Computed values

Compound, Space group, Functional, Result
Zr4Mn7Ge6 (zirconium manganese germanide), "Im-3m, no. 229", r²SCAN, average Bader charge of Zr 1.41 e; average Bader charge of Mn 0.10 e; average Bader charge of Ge -1.06 e
Sr2MgPt4Ga3 intermetallic, "P-4m2, no. 115", r²SCAN, spectral width of the hyperbolic regime 0.00 eV; average imaginary part of the interband relative permittivity (800–2500 nm) 45
Hf2Pd3Cu4, C2/m, r²SCAN, reflectance trough wavelength 630 nm; reflectance at the local minimum of the reflection spectrum 47 %
Ce2HCl3, "C2/m, no. 12", r²SCAN+U, closest Ce–H contact distance 2.38 Å; closest Ce–Cl contact distance 2.86 Å
Bi2Sn3Te6 (bismuth tin telluride), "R3m, no. 160", r²SCAN+rVV10, mean atomic volume 33.6 A^3/atom
WCrMnAl intermetallic, "F-43m, no. 216", r²SCAN, E_f -0.03 eV/atom
PdTiO4 (palladium titanium oxide), "Cmmm, no. 65", r²SCAN, Pd-4d N(EF) per eV per Pd atom 0.033; Ti-3d N(EF) per eV per Ti atom 0.009; O-2p N(EF) per eV per O atom 0.017
LiYbW2O8 (lithium ytterbium tungsten oxide), "P2/c, no. 13", r²SCAN, electron effective mass for density of states calculations 22 m_0; Nc at room temperature 2.5e+21 cm^-3; energy distance to the next-lowest conduction band with the same spin orientation 0.00 eV; hole effective mass mp* 14 m_0; valence band DOS mass 8.5 m_0; NV (300 K) 6.2e+20 cm^-3